DFT results

trigonal ordered In₀.₆₂₅Ga₀.₃₇₅Se₀.₈₇₅S₀.₁₂₅ (space group P3m1, #156), biaxial ε∥ = +0.8%, (0001) plane
functional: r2SCAN+D3(BJ)
energy relative to the unstrained cell: 0.965 meV/atom
mean in-plane stress, positive in tension: 0.767 GPa

tetragonal ZrTaNi₂Ge₄ (space group P4mm, #99), +2.4% [001]/[100] shear strain
functional: PET-OMat-S (machine-learned potential)
energy relative to the unstrained cell: 2.492 meV/atom
shear stress: 2.142 GPa

LiNbO3-type LiTaO₃, +2% strain along [11̄00], no Poisson relaxation
functional: PBEsol
energy relative to the unstrained cell: 2.617 meV/atom
uniaxial stress, positive in tension: 4.425 GPa

monoclinic K₂PbCd₂Te₄ (space group C2/m, #12), uniaxial [100] strain of +1%
functional: SevenNet-l3i5 (machine-learned potential)
energy relative to the unstrained cell: 0.268 meV/atom
uniaxial stress, positive in tension: 0.227 GPa

rhombohedral BiAlO3 (space group R3c), +1% biaxial strain in the (10-10) plane
functional: MACE-MPA-0 (machine-learned potential)
energy relative to the unstrained cell: 1.349 meV/atom
mean in-plane stress, positive in tension: 1.818 GPa

orthorhombic PbSn₂Se₃ (space group Immm, #71), biaxial ε∥ = +0.75%, (001) plane
functional: HSE06
energy relative to the unstrained cell: 0.199 meV/atom
mean in-plane stress, positive in tension: 0.424 GPa

monoclinic BiTeS (space group C2/m, #12), biaxial ε∥ = -2%, (001) plane
functional: PET-OMAD-S (machine-learned potential)
energy relative to the unstrained cell: 4.292 meV/atom
mean in-plane stress, positive in tension: -1.179 GPa

monoclinic ordered Cd₀.₆Hg₀.₄Se₀.₄Te₀.₆ (space group Cm, #8), biaxially strained by +1.6% in the (001) plane, cell otherwise fixed
functional: r²SCAN
energy relative to the unstrained cell: 4.642 meV/atom
mean in-plane stress, positive in tension: 1.501 GPa

tetragonal Sr₂Sc₂O₅ (space group P4/mmm, #123), biaxial ε∥ = -2.25%, (100) plane
functional: PBEsol
energy relative to the unstrained cell: 5.408 meV/atom
mean in-plane stress, positive in tension: -2.995 GPa

Zr2TiCo3Cu6 (space group Fmmm), +0.8% biaxial strain in the (001) plane
functional: PET-OMat-S (machine-learned potential)
energy relative to the unstrained cell: 1.130 meV/atom
mean in-plane stress, positive in tension: 1.720 GPa

tetragonal NbAs (space group I4₁md, #109), +2.25% [100]/[001] shear strain
functional: HSE06
energy relative to the unstrained cell: 2.084 meV/atom
shear stress: 1.953 GPa

scheelite-type CaMoO₄ (space group I4₁/a, #88), biaxial ε∥ = +1.6%, (100) plane
functional: SevenNet-0 (machine-learned potential)
energy relative to the unstrained cell: 2.391 meV/atom
mean in-plane stress, positive in tension: 1.725 GPa

rhombohedral KAgC₂N₂ (space group R3̄m, #166), -3% strain along [11̄00], no Poisson relaxation
functional: PET-OMAD-S (machine-learned potential)
energy relative to the unstrained cell: 1.007 meV/atom
uniaxial stress, positive in tension: -0.403 GPa

tetragonal Ba₂WCuO₆ (space group I4/mmm, #139), biaxial ε∥ = +1%, (001) plane
functional: SevenNet-0 (machine-learned potential)
energy relative to the unstrained cell: 1.601 meV/atom
mean in-plane stress, positive in tension: 1.722 GPa

Ta3NbFe4Co4Ga4 (space group P-43m), +1.5% biaxial strain in the (111) plane
functional: PET-OMat-S (machine-learned potential)
energy relative to the unstrained cell: 6.885 meV/atom
mean in-plane stress, positive in tension: 5.523 GPa

cubic PuTl₃ (space group Pm3̄m, #221), biaxial ε∥ = +4.5%, (111) plane
functional: CHGNet 0.3.0 (machine-learned potential)
energy relative to the unstrained cell: 6.476 meV/atom
mean in-plane stress, positive in tension: 0.810 GPa

Fe5CoNi (space group Cm), -4.5% biaxial strain in the (100) plane, other dimensions held
functional: PET-OMat-S (machine-learned potential)
energy relative to the unstrained cell: 47.43 meV/atom
mean in-plane stress, positive in tension: -9.943 GPa

trigonal W₂MoSiC₄ (space group P3m1, #156), biaxial ε∥ = -3%, (0001) plane
functional: PET-OMat-S (machine-learned potential)
energy relative to the unstrained cell: 21.70 meV/atom
mean in-plane stress, positive in tension: -10.07 GPa

monoclinic ordered Mg₀.₂₅Cd₀.₂₅Zn₀.₅O (space group Pm, #6), biaxial ε∥ = +2%, (010) plane
functional: PBEsol
energy relative to the unstrained cell: 5.303 meV/atom
mean in-plane stress, positive in tension: 3.504 GPa

monoclinic Y₄N₂STe₂ (space group C2/m, #12), +1.6% strain along [001], no Poisson relaxation
functional: r²SCAN
energy relative to the unstrained cell: 1.456 meV/atom
uniaxial stress, positive in tension: 1.299 GPa

tetragonal UMn₂Ge₂ (space group I4/mmm, #139), biaxial ε∥ = +2.4%, (001) plane
functional: HSE06
remark: doubtful
energy relative to the unstrained cell: 9.632 meV/atom
mean in-plane stress, positive in tension: 3.001 GPa

monoclinic CdI₃ (space group C2, #5), biaxially strained by +2.4% in the (100) plane, cell otherwise fixed
functional: PET-MAD-S 1.6 (machine-learned potential)
energy relative to the unstrained cell: 2.047 meV/atom
mean in-plane stress, positive in tension: 0.274 GPa

orthorhombic ordered Cd₀.₂Hg₀.₈Se₀.₆S₀.₂Te₀.₂ (space group C222₁, #20), biaxial ε∥ = +1%, (010) plane
functional: Stillinger-Weber (force field)
energy relative to the unstrained cell: 1.087 meV/atom
mean in-plane stress, positive in tension: 0.612 GPa

tetragonal ordered Hg₀.₆Zn₀.₄S (space group I4̄m2, #119), uniaxial [001] strain of -0.5%
functional: Stillinger-Weber (force field)
energy relative to the unstrained cell: 0.101 meV/atom
uniaxial stress, positive in tension: -0.279 GPa

tetragonal LiZnCdGaSe₄ (space group I4̄, #82), biaxial ε∥ = +0.75%, (110) plane
functional: PET-OMat-S (machine-learned potential)
energy relative to the unstrained cell: 0.677 meV/atom
mean in-plane stress, positive in tension: 0.566 GPa

orthorhombic Pb₂SnS₃ (space group Amm2, #38), uniaxial [001] strain of -1.5%
functional: rev-vdW-DF2
energy relative to the unstrained cell: 1.101 meV/atom
uniaxial stress, positive in tension: -0.877 GPa

monoclinic Ga₂Al₃O₈ (space group C2/m, #12), uniaxial [100] strain of -0.5%
functional: MACE-MPA-0 (machine-learned potential)
energy relative to the unstrained cell: 0.126 meV/atom
uniaxial stress, positive in tension: -0.797 GPa

tetragonal ordered W₀.₅Mo₀.₅Pd₂ (space group P4/mmm, #123), +3% [001]/[110] shear strain
functional: MACE-MPA-0 (machine-learned potential)
energy relative to the unstrained cell: 4.497 meV/atom
shear stress: 3.129 GPa

Cu3Ti-type Cu₃Sn, +1.5% [010]/[100] shear strain
functional: PET-OMat-S (machine-learned potential)
energy relative to the unstrained cell: 0.500 meV/atom
shear stress: 0.771 GPa

orthorhombic PbZn₃SSe₃ (space group Pmm2, #25), uniaxial [010] strain of +1%
functional: PBEsol
energy relative to the unstrained cell: 0.130 meV/atom
uniaxial stress, positive in tension: 0.203 GPa

trigonal Sn₃Sb₂Se₆ (space group P3̄1m, #162), +2.25% [112̄0]/[0001] shear strain
functional: PET-MAD-S 1.6 (machine-learned potential)
energy relative to the unstrained cell: 1.246 meV/atom
shear stress: 0.604 GPa

trigonal GaAl₂P₃ (space group P3m1, #156), uniaxial [0001] strain of -1.6%
functional: PBEsol
energy relative to the unstrained cell: 2.515 meV/atom
uniaxial stress, positive in tension: -2.421 GPa